DFT results

trigonal ordered In0.5Al0.5Sb0.5As0.5 [#156] / HSE06 / computed energy gap 0.65 eV
Rb2Te5 [C2/m], (001) surface, 10.2 Å film / HSE06 / computed energy gap 1.25 eV
rhombohedral V3Ru4Zn [#166], (11-20) face, 4.2-Å-thick slab / r2SCAN / computed energy gap 0.00 eV
tetragonal MgSc2Co [#123], (110) face, 6.6-Å-thick slab / HSE06 / computed energy gap 0.00 eV
NaHClBr [Cm], (010) surface, 6.6 Å film / r2SCAN / computed energy gap 5.22 eV
hexagonal Sc3RhAl3Si2 [#189] / HSE06 / computed energy gap 0.00 eV
tetragonal LaIrPtSi2 [#129] / HSE06 / computed energy gap 0.00 eV
monoclinic Ag6Al [#12], (001) face, 6.3-Å-thick slab / HSE06 / computed energy gap 0.00 eV
cubic SrCaSi [#216], (110) face, 7.8-Å-thick slab / vdW-DF-C09 / computed energy gap 0.00 eV
orthorhombic Cu2In [#63], (001) face, 6.4-Å-thick slab / HSE06 / computed energy gap 0.00 eV
orthorhombic SrSn2Se3 [#26] / HISS / computed energy gap 0.86 eV
monoclinic ordered GaP0.8Sb0.2 [#8] / HSE12 / computed energy gap 1.74 eV
tetragonal TiNb2Cu12 [#87] / PBEsol / computed energy gap 0.00 eV
double perovskite Y2CoMnO6, (010) face, 11.1-Å-thick slab / HSE12s / computed energy gap 1.94 eV
triclinic rhenium ditelluride [#2] / HSE12 / computed energy gap 1.00 eV
orthorhombic SrMg2Au [#63] / HSE06 / computed energy gap 0.00 eV